gaseous IrHF, name: fluorohydridoiridium by binary-encounter-Bethe (BEB) theory on Hartree-Fock orbitals with an ωB97M-V threshold (remark: not checked against measurements; a ground state's spin is unsure) => total cross section for ionization by electron impact at 10 eV 0.0399 Å², total cross section for ionization by electron impact at 12 eV 0.301 Å², total cross section for ionization by electron impact at 15 eV 1.11 Å²